Ba, (0001) film, about 14 Å thick, with Ca for the outermost Ba
functional: PBEsol+SOC
electron work function: 2.58 eV

tetragonal In2GaTe2Se (I4mm, no. 107), (1 0 0) surface, film 8.4 angstroms in thickness
functional: DFT-r2SCAN
electron work function: 4.59 eV